First-principles data

1. tungsten [Im-3m, no. 229], randomly distributed substitutional Cl on W sites, 12.0 defects per 100 lattice sites, static lattice, directionally averaged: PBEsol + Kubo-Greenwood (remark: spin-orbit coupling, which is left out, would probably raise it; the lattice partly rebuilt itself on relaxing) residual resistivity ρ_0 119 μΩ cm, ρ_res/c (c = defect concentration) 9.9 μΩ cm per % of sites
2. Rh [Fm-3m], randomly placed Zn atoms on Rh sites, 12.0 per 100 lattice sites, atoms at rest, averaged over directions: PBEsol + Kubo-Greenwood residual resistivity ρ_0 37.2 μΩ cm, ρ_res/c (c = defect concentration) 3.1 μΩ cm per % of sites
3. scandium trialuminide [Pm-3m, no. 221], randomly distributed substitutional P on Al sites, concentration 4% on the aluminum sublattice, 2.9 per 100 sites overall, frozen ions, orientationally averaged: PBEsol + Kubo-Greenwood residual resistivity ρ_0 19.6 μΩ cm, ρ_res/c (c = defect concentration) 6.8 μΩ cm per % of sites
4. ruthenium aluminide [Pm-3m, no. 221], randomly distributed substitutional Sn on Al sites, concentration 12% on the aluminum sublattice, 6.1 per 100 sites overall, frozen ions, orientationally averaged: r²SCAN + Kubo-Greenwood on PBEsol geometries (remark: the extrapolation to zero broadening is over 20% unsure) residual resistivity ρ_0 1.8 μΩ cm, ρ_res/c (c = defect concentration) 0.29 μΩ cm per % of sites